crystal, space group, system, theory, volume [Å³/atom]
gallium tin oxide (Ga4SnO8), C2/m, +3% biaxial strain in the (100) plane, DFT (PBE), 12